DFT results

1. MgHg2Zn2Se5 (space group Imm2): PBEsol+D3(BJ)+U hole mass (harmonic mean over directions) 0.148 m_e
2. BiHgLiF6 (space group P3): PBEsol hole mass (harmonic mean over directions) 1.830 m_e, shear modulus (Hill average) 27.16 GPa, Young's modulus (Hill average) 72.30 GPa, elastic constant C11 95.09 GPa, elastic constant C12 51.33 GPa
3. In2ZnGeO6 (space group R3): r2SCAN hole mass (harmonic mean over directions) 1.924 m_e
4. Ga2In2S3Se (space group P3m1): r2SCAN+D3(BJ) hole mass (harmonic mean over directions) 0.512 m_e
5. AlInZn3Se3S3 (space group P1): optB88-vdW hole mass (harmonic mean over directions) 0.721 m_e, energy of mixing from Zn3InAlSe6 and Zn3InAlS6 in the R3 structure 5.194 meV/atom
6. AgYSrTe3 (space group Cmcm): TASK hole mass (harmonic mean over directions) 0.408 m_e
7. Ag2SrSe2 (space group P-3m1): WC hole mass (harmonic mean over directions) 0.160 m_e
8. BiYK2Te4 (space group P2/m): PBEsol hole mass (harmonic mean over directions) 0.508 m_e, shear modulus (Hill average) 16.75 GPa, Young's modulus (Hill average) 42.08 GPa, Poisson's ratio (Hill average) 0.256, longitudinal speed of sound in a polycrystal 3.127 km/s
9. AgRbCs4O2Te (space group P4/mmm): PBEsol (remark: doubtful) hole mass (harmonic mean over directions) 1.546 m_e
10. Hf2PbCaO6 (space group Imm2): r2SCAN+rVV10 hole mass (harmonic mean over directions) 1.721 m_e
11. ZnSnPb2S4 (space group Pm): r2SCAN hole mass (harmonic mean over directions) 0.653 m_e
12. ordered Ge0.2Si0.8C (space group Imm2): r2SCAN (remark: doubtful) hole mass (harmonic mean over directions) 0.521 m_e